Computed values

Crystal; Symmetry; Case; Functional; Remark; Formation energy [eV]
Bi2Te3; -; neutral V_Bi defect (5-fold site) in a sheet, supercell size: 30 atoms, chemical potential limit: Bi-rich; BLYP; doubtful: it includes the strain energy of another functional's geometry; 1.8
GaZn2Sc3; P4/mmm, tetragonal; neutral Sc_Zn defect, 24-atom supercell, referenced to the pure elements; BEEF-vdW; doubtful: it includes the strain energy of another functional's geometry; 1.8
cubic CdCsCl3; -; neutral V_Cd defect, 40-atom supercell, referenced to the pure elements; r2SCAN; -; 5.6
Ge8S3Se4Te; Pm; neutral S vacancy (site 3 of 3), 32-atom cell, from the pure elements; LDA; doubtful: it includes the strain energy of another functional's geometry; 2.5
BaNb5O8; P4/m; neutral Nb vacancy (5-fold site), 28-atom cell, from the pure elements; r2SCAN+D3(BJ)-ATM; -; 3.8
La2Pd3NiGa2; P3m1; neutral Ga-on-Pd antisite (site 1 of 3), 32-atom cell, from the pure elements; HSE06; doubtful: it includes the strain energy of another functional's geometry; 1.0
ordered W0.25Mo0.75; Pm-3n, cubic; neutral H_i defect, supercell size: 32 atoms, chemical potential limit: W-rich; PET-MAD-S 1.6 (machine-learned potential); -; 0.4
Ba8RhAu4; R-3m; neutral Rh-on-Au antisite (site 1 of 2), 26-atom cell, from the pure elements; PBEsol; -; 1.7
SnAuMg4; R-3m, rhombohedral; neutral Au_i defect, 24-atom supercell, referenced to the pure elements; HSE06; doubtful: it includes the strain energy of another functional's geometry; -0.8
AlNiRuMg; F-43m, cubic; neutral Al_Ni defect, 32-atom supercell, referenced to the pure elements; SCAN; doubtful: it includes the strain energy of another functional's geometry; 0.2
HfZrN2; Pmmn; neutral Hf vacancy, 32-atom cell, from the pure elements; PBEsol; -; 4.5
Y2MgN; P6_3/mmc, hexagonal; neutral Y_Mg defect, 32-atom supercell, referenced to the pure elements; PBEsol; -; 0.0